First-principles data

InBP2 (R3m, #160), substitutional mercury on the indium site, substitution level 1/7
functional: PW91
density of states within about 0.4 eV of the Fermi level: 0.156 states/eV per atom

GaInTe2 (R-3m, #166), neutral gallium antisite on the tellurium site, calculated in a cell of 28 atoms
functional: r2SCAN meta-GGA
density of states within about 0.4 eV of the Fermi level: 0.333 states/eV per atom

MgCu2-type V2Zr
functional: SCAN
density of states within about 0.4 eV of the Fermi level: 1.775 states/eV per atom

In2La6CO (P4/mmm, #123), substitutional barium on the lanthanum site (next to 2 C), with 16.7% barium
functional: DFT (PBEsol)
density of states within about 0.4 eV of the Fermi level: 0.690 states/eV per atom

SnPtCdLi (F-43m, #216), neutral tin antisite on the platinum site, calculated in a cell of 32 atoms
functional: DFT (PBEsol)
density of states within about 0.4 eV of the Fermi level: 0.257 states/eV per atom

W7TaN8 (Pm, #6), neutral tungsten vacancy (site 2 of 7), calculated in a cell of 32 atoms
functional: DFT-LDA
density of states within about 0.4 eV of the Fermi level: 0.395 states/eV per atom

AlGaSb2 (C2/m, #12)
functional: DFT (PBE)
remark: doubtful
density of states within about 0.4 eV of the Fermi level: 0.395 states/eV per atom

beta-antimony telluride, substitutional cadmium on the antimony site (site 2 of 2), substitution level 1/12
functional: r2SCAN+D3(BJ)
density of states within about 0.4 eV of the Fermi level: 0.516 states/eV per atom

NbWSe3Te (P3m1), Sb substituting for Se (site 3 of 3), 1 in 12
functional: PBE+D3(BJ)
remark: doubtful: the average over energy may be far from the value at the Fermi level itself, and can even change the other way
density of states within about 0.4 eV of the Fermi level: 0.582 states/eV per atom

NbTaN2 (Imm2, #44)
functional: r2SCAN+rVV10
density of states within about 0.4 eV of the Fermi level: 0.066 states/eV per atom

hexagonal rhenium diboride, substitutional carbon on the boron site, substitution level 1/16
functional: DFT (PBEsol)
remark: doubtful
density of states within about 0.4 eV of the Fermi level: 0.201 states/eV per atom

ReMoS4, neutral sulfur vacancy (next to 2 Mo and 1 Re) in a sheet, calculated in a cell of 36 atoms
functional: DFT (PBEsol)
density of states within about 0.4 eV of the Fermi level: 0.326 states/eV per atom